Simulation summary

When trigonal SnPt2S2Se4 [P3m1, trigonal] (+1.5% uniaxial strain along [0001]) is calculated with r2SCAN+D3(BJ), the a-axis lattice constant is 3.694 angstrom, the c is 16.82 angstrom, the theoretical density is 7.427 g/cm3, the nearest-neighbor distance averaged over all atoms is 2.525 angstrom, the d_min(S–first shell) is 2.432 angstrom and the maximum distance from S to its first-shell neighbors is 2.589 angstrom.
When monoclinic CdHg7Te8 [C2/m, monoclinic] is calculated with GGA-PBEsol, the a-axis lattice constant is 27.85 angstrom, the b lattice parameter is 4.247 angstrom, the c is 7.374 angstrom, the theoretical density is 9.699 g/cm3, the nearest-neighbor distance averaged over all atoms is 2.996 angstrom and the angle between the a and c axes of the conventional cell is 95.01 °.